| Crystal | Method | Remark | log10 of the upper-bound first-order rate constant (s⁻¹) at 300 °C under 100 Pa of N₂ |
|---|---|---|---|
| gas-phase reaction CH3C(O)CHO → CH3CO + HCO | a collision-limit estimate on ωB97M(2)//PBE0-D3(BJ) with Lindemann falloff | not checked against measurements | -9.2 |